Formula & Space group & Case & Theory & Remark & Result \\
\hline
tetragonal CdMgSe2 & P-4m2 & -3.6% biaxial strain in (001), no Poisson relaxation & HSE & - & calculated Eg^dir 2.692 eV \\
RuCoNiAl3 & P4mm & -1% biaxial strain in the (110) plane & GGA-PBEsol & - & lowest ω_opt(Γ) (< 0 if imaginary) 138.5 1/cm \\
Sc2Co2Al & Immm & - & HSE & - & calculated E_gap 0.0 eV \\
tetragonal ZnMgSi2N4 & I-4 & - & PET-OMAD-S+D3(BJ) (machine-learned potential) & - & lattice thermal conductivity (κxx + κyy + κzz)/3 at 300 K 38.62 W/mK; phonon thermal conductivity perpendicular to the c-axis at 300 K 39.69 W/mK; lattice thermal conductivity parallel to c (300 K) 36.49 W/mK; average lattice thermal conductivity of the isotopically pure crystal at 300 K 41.29 W/mK \\
rhombohedral Hg2Cd2SeTe3 & R3m & - & TASK & doubtful: so small a gap may close between the k-points & calculated E_gap 0.1 eV \\
Zr3Nb3Ir2 & Pmm2 & - & SevenNet-0 (machine-learned potential) & without LO-TO splitting & maximum zone-center phonon frequency (no LO-TO splitting) 229 1/cm \\
SrGa3 & R-3m & - & r²SCAN+D4 & - & density of states within about 0.2 eV of the Fermi energy 0.295 states/eV per atom; mean magnitude of the group velocity on the Fermi surface 8.037 10⁵ m/s \\
trigonal ScYRb2S4 & P-3m1 & with the lattice vectors of Cs2YScS4 & HSE & - & calculated Eg^dir 3.519 eV \\
SnHfSi2O8 & Cmm2 & - & r²SCAN & - & enthalpy of formation -2.7 eV/atom \\
hexagonal ZnMg5O6 & P-6m2 & +2% (11-20) biaxial strain & PET-OMAD-S (machine-learned potential) & - & lattice thermal conductivity (κxx + κyy + κzz)/3 at 300 K 19.33 W/mK; phonon thermal conductivity perpendicular to the c-axis at 300 K 18.57 W/mK; lattice thermal conductivity parallel to c (300 K) 20.85 W/mK; average lattice thermal conductivity of the isotopically pure crystal at 300 K 20.02 W/mK \\
rhombohedral SnPb3MgS5 & R3m & -3.6% uniaxial deformation along [0001] & r²SCAN+SOC & - & strain energy Es 6.429 meV per atom; longitudinal stress in uniaxial tension (+) or compression (−) -2.257 GPa \\
rhombohedral AlSiTe & R-3m & - & TASK & - & calculated Eg^dir 2.075 eV \\
tetragonal AlCoGe & P4/nmm & - & GGA-PBEsol & - & bulk modulus B 135 GPa \\
Zr2Pt2GaSb & I-42d & at 1 GPa & HSE & - & a-axis length 6.259 Å; cell length c 12.50 Å; crystal density 10.36 g/cm³; mean nearest-neighbour (NN) spacing 2.674 Å; shortest bond length from Ga to its first coordination sphere 2.695 Å; distance from Ga to its farthest first-shell neighbor 2.695 Å \\
cubic Cu3PTe4 & P-43m & - & GGA-PBEsol & - & density of states within about 0.2 eV of the Fermi energy 0.403 states/eV per atom; VRH shear modulus G 18.55 GPa; isotropic Young's modulus in the Voigt–Reuss–Hill (VRH) scheme 50.68 GPa; elastic tensor component C11 79.93 GPa; elastic tensor component C12 54.33 GPa; elastic tensor component C44 23.80 GPa \\
orthorhombic AlGa4P4Sb & Imm2 & -2% (001) biaxial strain & MACE-MPA-0 (machine-learned potential) & - & average volume per atom 22 Å^3/atom \\